Computed values

Calculations on an O atom (bonded to 2 In and 1 Ga; 3.53 Å from the defect) at an O vacancy holding one H (charge +1; as H on metal; the missing O was bonded to 2 In and 1 Ga; nearest metals Ga at 1.9 Å, In at 2.1 Å, In at 2.7 Å, In at 3.5 Å and In at 3.6 Å) in amorphous InGaZnO₄ (a-InGaZnO₄) with LAK on r2SCAN geometries (remark: such values missed their lab check; a learned potential made the glass) yield a C_Q(¹⁷O) of 4.94 MHz.